Computed values

Q: What does r2SCAN on HSE06 geometries give for a nickel atom occupying a lanthanum lattice site (Ni(La)) in A-lanthana (charge -1, spin 1, about C3v symmetry, nucleus: La with 7 O at 2.35 to 2.82 Å, 5.38 Å from the atom with the most spin) (remark: hardly checked against measurements for such a metal; the isotropic part lacks core polarization)?
A: The isotropic part of the ¹³⁹La hyperfine tensor is 0.75 MHz and the anisotropic ¹³⁹La hyperfine coupling constant b (A∥ = a + 2b) is 0.44 MHz.